LiMnO2 in C2/c, #15 was studied in r2SCAN+U, where its magnetic moment equals 0.00 μB/atom.

Sc2Te2S in Fdd2, #43 was studied in r2SCAN+rVV10, where its magnetic moment equals 0.00 μB/atom.

YMoAlC in P-1 was studied in r2SCAN, where its magnetic moment equals 0.00 μB/atom.

Within r2SCAN+U, Mn2SiO5 in P-1, #2 is found to have a magnetic moment of 0.00 μB/atom.

La3CuO5 in R3m, #160 was studied in r2SCAN, where its magnetic moment equals 0.00 μB/atom.

Within r2SCAN+rVV10, Bi2ZnO4 in Cc, #9 is found to have a magnetic moment of 0.00 μB/atom.

La2In3N5 in Cm, #8 was studied in r2SCAN, where its magnetic moment equals 0.00 μB/atom.

CsAg in Fm-3m, #225 was studied in r2SCAN, where its magnetic moment equals 0.00 μB/atom.